Simulation summary

vdW-DF-cx run on TaCo5Zn4 (No. 123) finished: density of states within about 0.2 eV of the Fermi level = 1.064 states/eV per atom, spin polarisation near the Fermi level = -48.99 %, largest spin moment on one atom = 1.058 μB
r²SCAN+D3(BJ) run on HfZr2STe5 (No. 8), +0.5% biaxial strain in the (001) plane finished: density of states within about 0.2 eV of the Fermi level = 0.170 states/eV per atom, energy relative to the unstrained cell = 0.180 meV/atom, mean in-plane stress, positive in tension = 0.257 GPa